Simulation summary

WMoGe in P3m1
functional: DFT (PBEsol)
remark: doubtful: the cell is unstable against strain in DFT
elastic stiffness coefficient c$_{11}$: 231.3 GPa
elastic stiffness coefficient c$_{12}$: 233.2 GPa
elastic stiffness coefficient c$_{13}$: 193.3 GPa
elastic stiffness coefficient c$_{33}$: 363.9 GPa
elastic stiffness coefficient c$_{44}$: 61.28 GPa

NbLiO$_{2}$ in P6$_{3}$/mmc, +0.75% isotropic strain within the (0001) plane
functional: DFT (PBEsol)
remark: without LO-TO splitting
maximum zone-center phonon frequency (no LO-TO splitting): 695 cm^-1

B1 LiCl, +1.2% isotropic strain within the (001) plane
functional: DFT (r2SCAN)
remark: doubtful
m$_{h}$* (harmonic average over directions): 1.147 m_0

CaCd3O4 in Pm-3m
functional: PET-OMAD-S (machine-learned potential)
isotropic aggregate V$_{S}$: 2.861 km s⁻¹
Θ$_{D}$ (elastic): 404.2 K

ScHfB$_{4}$ in Pmmm
functional: DFT (PBEsol)
density: 7.555 g/cm³
mean nearest-neighbour distance: 2.036 Å
average nearest-neighbor distance around Hf (CN = 12): 2.500 Å
average nearest-neighbor distance around Sc (CN = 12): 2.502 Å

Al$_{2}$AuCo in Fm$\bar{3}$m, constrained to the CoCuAl$_{2}$ lattice
functional: DFT (r2SCAN)
magnetization M: 0.24 μ_B/atom

Cu4Br3Cl in P-43m
functional: DFT (PBE)
B$_{0}$: 43 GPa

elpasolite YNaCs$_{2}$F$_{6}$
functional: hybrid DFT (HSE06)
calculated bandgap: 9.36 eV